With r²SCAN, we obtain for the MgZnSe2(110) surface in I-42d, no. 122 (8.2 Å slab) an ionization potential of 6.28 eV. Calculations on the Pt3Ni4(11-20) surface in R3m, no. 160 (5.3 Å slab) with PET-OMat-S (machine-learned potential) yield a surface energy of 2.18 J/m2. With B1WC, we obtain for Ti2FePtSb2 in I-42d, no. 122 (remark: doubtful: the step to a band edge, which was taken from another method's bands, may not hold here) a calculated band gap of 1.72 eV. With LDA, we obtain for the Mg2HgSe3(010) surface in Cc, no. 9 (6.4 Å slab) (remark: doubtful: it includes the strain energy of another functional's geometry) a surface energy of 0.46 J/m2. Calculations on the Ti6CN2(001) surface in P4_2/mnm, no. 136 (13.7 Å slab) with HSE yield a work function of 3.02 eV. With HSE, we obtain for CdHgTe2 in Pnma, no. 62 a calculated band gap of 1.03 eV. With r²SCAN0, we obtain for a Zn dopant on a Ga site (Zn_Ga) in BaSrGa4O8 in Imm2, no. 44 (1 of 8 replaced) a calculated gap between filled and empty levels of 3.554 eV, a net spin moment of the cell of 1 μB and a largest spin moment on one atom of 0.734 μB. Calculations on a sheet of Ac2SiBr2 in P-3m1 (3 layers) with rVV10 yield a calculated smallest direct gap of 0.417 eV. Calculations on V2MoSi in P4_2/mmc, no. 131 with GGA-PBEsol yield an elastic constant C33 of 431.6 GPa, an elastic constant C44 of 113.2 GPa, a Poisson's ratio (Hill average) of 0.267, a longitudinal speed of sound in a polycrystal of 7.498 km/s, a transverse speed of sound in a polycrystal of 4.226 km/s and an elastic Debye temperature of 592.2 K. With HSE, we obtain for the LiRuO3(001) surface in Pnma, no. 62 (5.0 Å slab) (remark: doubtful: it includes the strain energy of another functional's geometry) a surface energy of 1.07 J/m2. With PBEsol+DMFT, we obtain for a Fe dopant on a Cr site (Fe_Cr) in CrAl in Fd-3m, no. 227 (1 of 16 replaced) a largest lasting moment of a d shell in the paramagnet of 0.746 μB and a largest instantaneous moment of a d shell of 2.209 μB. Calculations on the Co3Si(100) surface in I4/mmm, no. 139 (3.5 Å slab) with BLYP yield a magnetic moment of 0.99 μB/atom.